Q: What does r2SCAN give for Hf2Rh2Ag (P4/mbm)?
A: The CIELAB lightness is 74, the redness (a*) is 0.00, the CIELAB yellow-blue coordinate b* is 5 and the CIELAB chroma is 5.

Task: estimate the r2SCAN result for tetragonal Y2Sn3 (#83).
Answer: CIELAB lightness 81, redness (a*) 0.00, CIELAB yellow-blue coordinate b* 0.00 and CIELAB chroma 1

Q: What does r²SCAN+rVV10 give for monoclinic Sr2CuAs2 (#12)?
A: The CIELAB lightness is 70, the redness (a*) is 0.00, the CIELAB yellow-blue coordinate b* is 0.00 and the CIELAB chroma is 0.00.

Q: What does r2SCAN give for cubic MnIrZn2 (#225)?
A: The CIELAB lightness is 79, the redness (a*) is 1, the CIELAB yellow-blue coordinate b* is -5 and the CIELAB chroma is 5.

Q: What does r2SCAN give for cubic CrRhGa2 (#225)?
A: The CIELAB lightness is 74, the redness (a*) is 1, the CIELAB yellow-blue coordinate b* is 2 and the CIELAB chroma is 2.

Q: What does r2SCAN give for orthorhombic PtCuZn2 (#59)?
A: The CIELAB lightness is 85, the redness (a*) is 5, the CIELAB yellow-blue coordinate b* is 12 and the CIELAB chroma is 13.

Task: estimate the r2SCAN result for orthorhombic RhSb2 (#58).
Answer: CIELAB lightness 74, redness (a*) 0.00, CIELAB yellow-blue coordinate b* -7 and CIELAB chroma 7

Q: What does r2SCAN give for cubic Ba4YCu3O9 (#223)?
A: The CIELAB lightness is 34, the redness (a*) is 0.00, the CIELAB yellow-blue coordinate b* is -12 and the CIELAB chroma is 12.